First-principles data

FeCo8Ir3B4 [Pm]
functional: DFT (r2SCAN)
enthalpy of formation: -0.14 eV atom⁻¹

Zr2IrSn [Amm2]
functional: DFT (r2SCAN)
enthalpy of formation: -0.69 eV atom⁻¹

ZrV4As2 [P42/mnm]
functional: DFT (PBEsol)
enthalpy of formation: -0.53 eV atom⁻¹

LBO (LiB3O5)
functional: DFT (r2SCAN)
enthalpy of formation: -2.59 eV atom⁻¹
experiment: formation enthalpy = -2335.9 kJ/mol (orthorhombic, 298 K)

In23C40F37 [P1], ISPIN = 1
functional: r2SCAN+rVV10
enthalpy of formation: -1.37 eV atom⁻¹

BeMnAl2O6 [P21/c]
functional: hybrid DFT (HSE06)
enthalpy of formation: -2.65 eV atom⁻¹

Nb2Ni3P4 [P21/m]
functional: r2SCAN+rVV10
enthalpy of formation: -0.76 eV atom⁻¹

SrCl2 (strontium chloride) [P42/mnm]
functional: DFT (r2SCAN)
enthalpy of formation: -2.80 eV atom⁻¹
experiment: SrCl2 (cubic, Fm-3m): formation enthalpy = -828.9 kJ/mol (298 K)

InTiIrO5 [P-1]
functional: r2SCAN+U
enthalpy of formation: -1.97 eV atom⁻¹

In2AlO4 [P-1]
functional: DFT (r2SCAN)
enthalpy of formation: -2.19 eV atom⁻¹

FeSi3 (iron silicide) [Pm-3m]
functional: DFT (r2SCAN)
enthalpy of formation: -0.06 eV atom⁻¹

PtSnCO6 [P21]
functional: r2SCAN+rVV10
enthalpy of formation: -1.28 eV atom⁻¹

Sr2ZnSiS5 [Pnma]
functional: DFT (r2SCAN)
enthalpy of formation: -1.52 eV atom⁻¹

cubic RuTe2, ISPIN = 1
functional: r2SCAN+rVV10
enthalpy of formation: -0.41 eV atom⁻¹
experiment: RuTe2 (pyrite type, Pa-3): formation enthalpy = -0.618 eV/atom (298 K)

BiGeRuO7 [Cmc21]
functional: r2SCAN+rVV10
enthalpy of formation: -1.13 eV atom⁻¹

NiAuNO5 [P1]
functional: r2SCAN+rVV10
enthalpy of formation: -0.47 eV atom⁻¹